Compound, Symmetry, Functional, Remark, Formation energy from the elements [eV atom⁻¹]
ZnPdCuSn, I-4m2, r²SCAN+SOC, -, -0.19
TaTi2SiC4, P3m1, TM, -, -0.10
Cd2SeTe, I-42d, DFT-PBEsol, -, -0.47
BiFeO3, Pm, TM, not the ground state, -1.30
Ba2Pt2RhAuB4, C222, PET-OMat-S (machine-learned potential), -, -0.21
Mg2Hg2ZnS5, I-4m2, DFT-PBEsol, -, -0.80
TiCoSi, P4/nmm, DFT-PBEsol, -, -0.82
CdZnHg2Se3Te, Cm, PET-OMAD-S (machine-learned potential), -, -0.34
Ta5VCN5, P3m1, SevenNet-0 (machine-learned potential), -, -0.84
AgAuCuVTe4, P222, DFT-HSE06, -, -0.29
BaZn2O3, Immm, DFT-r2SCAN, -, -2.03
PdMg5, P-62m, DFT-HSE06, -, -0.27
Ta2CuCS2, P3m1, PET-OMAD-S (machine-learned potential), -, -0.78
CaRuZn2, P4/mmm, DFT-HSE06, -, -0.08
W6B3C, Amm2, MS-B86bl, -, -0.02
LiLaTe2, R-3m, DFT-HSE06, doubtful: it includes the strain energy of another functional's geometry, -1.58